Calculated properties

Calculations on Co4Ir2WMo (#38) with mBEEF yield a density of states within about 0.2 eV of the Fermi energy of 0.507 states/eV per atom, a spin polarisation of the electronic states near the Fermi level of 11.73 % and a maximum atom-resolved spin moment of 1.232 μ_B. With LDA, we obtain for AuPd2NiSn2 (P3m1) a density of states within about 0.2 eV of the Fermi energy of 0.399 states/eV per atom. With LDA, we obtain for CaNi2Sb2 (I4/mmm) a density of states within about 0.2 eV of the Fermi energy of 0.477 states/eV per atom. With PBEsol, we obtain for PdAuCu3 (C2/c) (+1.5% shear strain between [010] and [100]) a density of states within about 0.2 eV of the Fermi energy of 0.310 states/eV per atom, a strain energy of 0.681 meV atom⁻¹ and a shear stress component of 1.099 GPa. With r2SCAN, we obtain for Al2Hg4Y3 (#12) (on the lattice of Y3Zn4Al2) a density of states within about 0.2 eV of the Fermi energy of 0.452 states/eV per atom. With r2SCAN, we obtain for CuHfSiAs (#129) (+2.25% shear strain between [001] and [100]) a density of states within about 0.2 eV of the Fermi energy of 0.158 states/eV per atom, a strain energy of 1.867 meV atom⁻¹ and a shear stress component of 1.710 GPa. With HSE06, we obtain for BaLa2Ir (R-3m) a density of states within about 0.2 eV of the Fermi energy of 0.770 states/eV per atom. Calculations on Mo2Nb4C3 (#156) with LDA yield a density of states within about 0.2 eV of the Fermi energy of 0.444 states/eV per atom. With PBEsol, we obtain for BiNbSc (#139) (on the lattice of ScZrBi) a density of states within about 0.2 eV of the Fermi energy of 0.783 states/eV per atom. Calculations on IrSi (#59) with r2SCAN yield a density of states within about 0.2 eV of the Fermi energy of 0.408 states/eV per atom and a mean Fermi speed of 5.616 10⁵ m/s. Calculations on MgZnSiAl2 (#107) with r2SCAN+D4 yield a density of states within about 0.2 eV of the Fermi energy of 0.289 states/eV per atom. With MS0, we obtain for ZnSn2BeTe4 (#12) (-3% biaxial strain in the (001) plane) a density of states within about 0.2 eV of the Fermi energy of 0.288 states/eV per atom. With SCAN, we obtain for AuCdP (#194) (on the lattice of CaAuP) a density of states within about 0.2 eV of the Fermi energy of 0.291 states/eV per atom. With PBEsol, we obtain for VHf8 (#139) a density of states within about 0.2 eV of the Fermi energy of 1.541 states/eV per atom. Calculations on Cu6Ni (#12) with r2SCAN+rVV10 yield a density of states within about 0.2 eV of the Fermi energy of 0.411 states/eV per atom. With AM05, we obtain for Ti5HfC4 (#156) a density of states within about 0.2 eV of the Fermi energy of 0.315 states/eV per atom.